First-principles data

Compound & Case & Theory & Wiberg index of the developing Ga···F bond \\
\hline
the first transition state in the aqueous cleavage of the Ga-O bond of GaF2(H2O)-OGa(OH)2(H2O) (a cluster model of Ga2O3) by HF & 3 further explicit waters, etchant at 1 mol/L, a path on which the metal first binds the new group; at this point: Ga-F forms and H transfer & ωB97M-V/SMD//B3LYP-D4 & 0.10 \\